| Crystal | Space group | Method | Remark | Result |
|---|---|---|---|---|
| TmAc2ScS6 | P21/c | r²SCAN | 4f levels left out | E_hull 0.0 meV per atom; crystal density 5.75 g cm⁻³; formation enthalpy with spin-orbit coupling -2.453 eV/atom |
| ScAgBi2 | P4/mmm | r²SCAN | - | ε_2^inter(3 eV) 12; ε_2^inter(5 eV) 8.1 |
| BaFeSi4O10 | P4/ncc | r2SCAN+U | - | E_VBM − E_VBM(opposite spin) 0.28 eV; energy separation between the spin-up and spin-down conduction band minima 0.27 eV |
| SrMg2AuZn | I4mm | r²SCAN | - | gold 5d occupation number per atom 9.8; centre of gravity of the occupied Au 5d states with respect to the Fermi energy -4.94 eV; zinc 3d occupation number per atom 10; centre of gravity of the occupied Zn 3d states with respect to the Fermi energy -7.42 eV |
| RhO(PO4) | C2/c | r²SCAN | - | calculated band gap 0.00 eV |
| TlReOBr4 | C2/m | r2SCAN+rVV10 | - | magnitude of the Re spin magnetic moment with spin-orbit coupling 0.71 μB |
| PtBi3 | P2_1/m | r2SCAN+rVV10 | - | hyperbolic bandwidth 0.00 eV; interband ε_2 averaged over 800–2500 nm 45 |
| C6H18Cl2O6P2Pd | Cc | HSE06 | - | calculated smallest direct gap 4.57 eV; calculated band gap with SOC 4.53 eV |